{"compound": "hydroxylated monoclinic HfO2(-111), with 2.3 terminal OH and 2.3 bridging OH per nm²", "system": "band of the C-C stretch of CH3 bonded to C (2 modes per cell) at the reacting site after the step O-H* + GaEt3 → O-GaEt2* + C2H6, 1.3 nm² cell", "method": "r2SCAN+rVV10", "remark": "the product may have lower forms", "average length of the bonds undergoing the stretching vibration [Å]": 1.530, "longitudinal Cartesian force constant between the bonded atoms [eV/Å²]": 17.9, "contribution of the assigned motion to the band [%]": 75}